Computed values

Calculations on the gas-phase reaction Sb(NMe2)2 → Sb(NMe2) + NMe2 with PBE0-D3(BJ) yield a R(Sb-N_LG) in the reactant, LG = leaving group of 2.022 Å, a total Mayer-Wiberg bond order to the leaving ligand of 0.93, a relaxed force constant of the breaking bond of 253 N/m, an atoms-in-molecules (AIM) charge on the leaving ligand in the reactant of -0.51 e and a bond snapping energy (electronic, unrelaxed fragments) of 214 kJ mol⁻¹.
With ωB97M-V//ωB97X-D3(BJ), we obtain for the gas-phase silylation NiCl2 + SiH4 → Ni(SiH3)Cl + HCl an Eckart tunneling correction factor for the highest transition state at 100 °C of 1, an Eckart tunneling correction factor for the highest transition state at 200 °C of 1, an Eckart tunneling correction factor for the highest transition state at 300 °C of 1 and an Eckart tunneling correction factor for the highest transition state at 400 °C of 1.
With r²SCAN on PBEsol geometries, we obtain for Ga on Ru's site at the prismatic ⟨a⟩ edge dislocation in Ru (P63/mmc) (Burgers vector 1/3⟨11-20⟩, line along [0001], glide plane (1-100), one defect per 8.5 Å of line) (remark: this method missed its lab check in other metals) a defect–dislocation binding energy, positive for attraction of 1.11 eV.
Calculations on the reaction Sr* + F* + Si(CH3)3(OCH3)(g) → Sr(OCH3)* + SiF(CH3)3(g) at a top Sr atom (originally bonded to 7 F) on SrF₂(111) facet (1.29 nm² slab cell) with HSE06-D3(BJ)//r²SCAN+rVV10 (remark: not checked against measurements) yield a reaction energy of ligand uptake of 0.28 eV.
Calculations on the cleavage of an isolated Ga(NH₂)⁺ ion into NH₂⁺ and a neutral gallium atom with ωB97M-V//ωB97X-D3(BJ) (remark: not checked against measurements) yield a 0 K dissociation energy of 6.27 eV.
Calculations on the surface reaction Rh(CH₂CHCH₂)₃* + O* ⟶ Rh(CH₂CHCH₂)₂* + CH₂CHCH₂O* on the Rh(111) slab with rev-vdW-DF2 (remark: this method missed its lab check; a lower path, on which other bonds change too, may exist; only an estimate, as no saddle converged) yield an energy barrier measured from the isolated adsorbed reactants of 0.19 eV.
With PBE0-D3(BJ)//ωB97X-D3(BJ), we obtain for the gas-phase dissociative ionization e⁻ + Mo(NtBu)2Cl2 → Mo(NtBu)2Cl + Cl⁺ + 2 e⁻ (remark: not checked against measurements) an Eth (thermochemical, 0 K) of 17.18 eV.
Calculations on the (20-23)[1-210] symmetric tilt grain boundary in AlB2-type TiB2 with r2SCAN (remark: not checked against measurements) yield a separation work with plain, relaxed crystal surfaces as the final state of 3.81 J/m2 and an ideal work of cleavage of the bulk crystal on the GB planes of 7.25 J/m2.